ωB97M-V//r²SCAN+rVV10 predicts that tricarbonyl(2,3-dimethylbutadiene)ruthenium adsorbed on a full inhibitor layer of trimethoxy(propyl)silane (bound by Si(nPr)(OMe)3 + H* → SiC5H13O2* + CH4O; 2.8 per nm²) on a-SiO2 slab with 4.1 surface OH per nm² (1.45 nm² cell) (remark: not checked against measurements; one patch of a glass that a learned potential made; the slab has a lower form) has a ΔE_ads for the molecularly adsorbed state (negative = stable) of -0.67 eV.